Computed values

Task: estimate the vdW-DF-C09 result for cotunnite-type calcium dihydride ([001]–[100] shear strain: +2.25%).
Answer: elastic strain energy 0.717 meV/atom and tangential stress 0.888 GPa